We ran PBE0-D3(BJ)/SMD//B3LYP-D4 with 12 explicit outer waters on the ligand-exchange equilibrium [Cu(H2O)6]²⁺ + C6H15NO3 ⇌ [Cu(C6H15NO3)(H2O)]²⁺ + 5 H2O in water (ligand, in any protonation state: triethanolamine) (remark: the same calculation in ωB97M-V/SMD missed its lab check; the method's mean absolute error on like measurements is 3.3 log units) and found that its log10 of the association constant at 25 °C is 14.5.